Simulation summary

| Compound | Symmetry | Case | Theory | Remark | Result |
|---|---|---|---|---|---|
| HfZrN | P3m1 | - | mBEEF | - | calculated band gap 0.00 eV |
| dizirconium silicide | I4/mcm | Sn replacing Si, 1-in-8 replacement | r²SCAN+SOC | - | density of states within about 0.4 eV of the Fermi level 0.533 states/eV per atom |
| Na3TaS4 | I-42m | Ru substituting for Ta, 1 in 5 | HSE | - | substitution energy 4.50 eV |
| Pt2PdCu3 | P4/mmm | neutral Pd-on-Cu antisite defect (next to 4 Cu and 8 Pt), simulation box of 54 atoms | GGA-PBEsol | - | density of states within about 0.4 eV of the Fermi level 1.039 states/eV per atom |
| MnAl4 | I4/m | (110) slab, 4.4 Å slab | PBEsol+SOC | - | work function 4.07 eV |
| thortveitite-type magnesium pyrophosphate | - | - | r²SCAN | - | elastic Debye temperature 724.4 K |
| La2Rh2Bi | P4/mbm | (100) surface, 11.5 Å film | GGA-PBEsol | doubtful | density of states within about 0.2 eV of the Fermi level 0.666 states/eV per atom |
| DyAgSn | P6_3mc | (10-10) slab, 4.1 Å slab | r²SCAN | doubtful | density of states within about 0.2 eV of the Fermi level 1.388 states/eV per atom |
| HfTiSi | P-62m | (10-10) slab, 18.0 Å slab | HSE | - | work function 3.78 eV |
| MgPb2SnSe4 | C2/m | (010) slab, 10.4 Å slab | HSE | - | ionization potential 4.67 eV |
| GaAl3BAs5 | R3m | (11-20) slab, 5.8 Å slab | HSE | - | ionization potential 5.08 eV |
| Rh7Pd | Fm-3m | Cd replacing Pd, 1-in-4 replacement | r²SCAN | - | density of states within about 0.4 eV of the Fermi level 1.447 states/eV per atom |
| tin arsenide | R3m | two-dimensional crystal, 3-layer | DFT-LDA | doubtful | electron affinity 4.61 eV |
| CsBeCl3 | C2/m | Br replacing Cl (3-fold site), 1-in-18 replacement | GGA-PBEsol | - | substitution energy 0.46 eV |
| Cs2Cu2SSe | Amm2 | neutral Cu-on-S antisite defect, simulation box of 36 atoms | r²SCAN | - | net spin moment of the cell 1 μB; largest spin moment on one atom 0.114 μB |
| TaVB3 | Cmcm | - | GGA-PBEsol | - | bulk modulus 305 GPa |